## Cd6InSb4I3 [R3]
DFT (r2SCAN) results
shear elastic modulus: 11 GPa
Young's modulus: 28 GPa

## perovskite yttrium orthoscandate
r2SCAN, of the electrons alone, at long wavelengths results
refractive index anisotropy (Δn): 0.053
refractive index: 2.085

## Ag3Ir5S9 [C2/m]
hybrid DFT (HSE06) results
calculated VBM–CBM gap: 0.61 eV

## SrNi2F6 [P-31m]
r2SCAN+U results
K0: 79 GPa

## MgNi3B2 [P6/mmm]
DFT (r2SCAN) results
K0: 201 GPa

## RhTiSbO6(210) surface [P4_2nm]
DFT (r2SCAN) results
remark: may be polar
γ_surf: 1.52 J m-2

## Sb2TeSe2 [R3m]
hybrid DFT (HSE06) results
calculated VBM–CBM gap: 0.78 eV

## Sr4HfN4 [P-1]
r2SCAN, without spin-orbit coupling, over all directions results
average electron effective mass: 0.39 mₑ

## CuMg4O5 [I4/m]
r2SCAN+U results
E_form: -2.56 eV/atom

## Ta5Sb4 [I4/m]
DFT (r2SCAN) results
shear elastic modulus: 58 GPa
Young's modulus: 148 GPa

## CaGdTiNbO7(101) surface [Imma]
DFT (r2SCAN) results
γ_surf: 1.42 J m-2

## CsAlSe2(010) surface [C2/c]
DFT (r2SCAN) results
valence band maximum below the vacuum level: 4.63 eV

## LuBiO2 [R-3m]
DFT (r2SCAN) results
mass density: 9.86 g/cm³
formation energy ΔEcp relative to the most competing phases: 114 meV/atom
cohesive energy (E_coh): 5.64 eV/atom
DOS at EF: 0.11 per eV per atom

## MgAl2Ta2O9(10-1) surface [Cc]
DFT (r2SCAN) results
γ_surf: 1.45 J m-2

## Li2Ti3Pd2AuIn2Al(100) surface [I-4m2]
DFT (r2SCAN) results
γ_surf: 1.66 J m-2

## TiO(SeO3) [P2_1/c]
r2SCAN+rVV10 results
E_form: -2.02 eV/atom